vdW-DF2 run on In2AlGaSe4 (C2) finished: lowest q = 0 optical phonon frequency ν_opt (minus sign if imaginary) = 16.06 cm-1
DFT-PBEsol run on ordered Sn0.5Ge0.4Si0.1 (Imm2), [001], [100] shear strain component = +1.5% finished: lowest q = 0 optical phonon frequency ν_opt (minus sign if imaginary) = 33.99 cm-1
DFT-PBEsol run on Na2AsF5 (I4mm) finished: lowest q = 0 optical phonon frequency ν_opt (minus sign if imaginary) = -111.6 cm-1, direction-averaged optical dielectric constant = 2.265, directionally averaged long-wavelength refractive index = 1.505, birefringence Δn (n_e − n_o) = -0.078
vdW-DF2 run on CaMg2Ag2 (I4/mmm) finished: lowest q = 0 optical phonon frequency ν_opt (minus sign if imaginary) = 70.49 cm-1
PET-OMAD-S (machine-learned potential) run on YZrAs2 (R-3m), in the unit cell of YZrP2 finished: lowest q = 0 optical phonon frequency ν_opt (minus sign if imaginary) = 171.8 cm-1
MACE-MPA-0 (machine-learned potential) run on InGa3NP2As (Pmm2), -3% biaxial strain in the (001) plane finished: lowest q = 0 optical phonon frequency ν_opt (minus sign if imaginary) = 64.88 cm-1
HSE12 run on TiVW2 (P4/mmm) finished: lowest q = 0 optical phonon frequency ν_opt (minus sign if imaginary) = 68.19 cm-1
PET-OMAD-S (machine-learned potential) run on NiCu4 (I4/m), -1.2% (001) biaxial strain finished: lowest q = 0 optical phonon frequency ν_opt (minus sign if imaginary) = 167.9 cm-1
DFT-PBEsol run on Sr2Ca2SbBiO (I4mm), +2% uniaxial strain parallel to [001] finished: lowest q = 0 optical phonon frequency ν_opt (minus sign if imaginary) = 61.95 cm-1
DFT-HSE06 run on KTlS (P3m1) finished: lowest q = 0 optical phonon frequency ν_opt (minus sign if imaginary) = 79.61 cm-1
DFT-PBEsol run on Al6P5Sb (P3m1) finished: lowest q = 0 optical phonon frequency ν_opt (minus sign if imaginary) = 41.41 cm-1, average κ_L at 300 K = 24.48 W m⁻¹ K⁻¹, κ_L (⊥ c, 300 K) = 32.73 W m⁻¹ K⁻¹, orientation-averaged phonon thermal conductivity at 300 K for isotopically pure material = 24.58 W m⁻¹ K⁻¹
DFT-HSE06 run on Ni3ZnAl2 (P4/mmm) finished: lowest q = 0 optical phonon frequency ν_opt (minus sign if imaginary) = 136.4 cm-1